{"compound": "HgPdO2", "space_group": "Pmna, orthorhombic", "method": "HSE06@PBE", "calculated smallest direct gap [eV]": 1.153}